With ωB97M-V//r2SCAN+rVV10, we obtain for the reaction H2 → H* + H* on W native oxide, modeled as a-WO3 with 4.1 OH/nm² (in-plane cell area 1.46 nm²) (remark: r2SCAN+rVV10 missed its lab check on barriers; one patch of a glass that a learned potential made) an activation barrier (from the adsorbed state) of 1.89 eV and a transition-state energy (relative to the separated reactants) of 1.79 eV.

Calculations on the reaction MoCl4* + H2 → MoHCl3* + HCl on AlN(0001) (3 NH2 + 1 NH3 on every four surface Al atoms) with the surface product of N-H* + MoCl5 → N-MoCl4* + HCl (in-plane cell area 1.00 nm²) with HSE06-D3(BJ)//r2SCAN+rVV10 (remark: not checked against measurements; the polar slab has an unscreened field; the precursor's own reaction is doubtful) yield an activation barrier (from the adsorbed state) of 1.31 eV, a transition-state energy (relative to the separated reactants) of 1.29 eV, a reaction energy (from the separated reactants to the adsorbed products) of 0.52 eV, a reaction energy (from the separated reactants to the separated products) of 0.93 eV and a desorption energy of the gaseous product of 0.41 eV.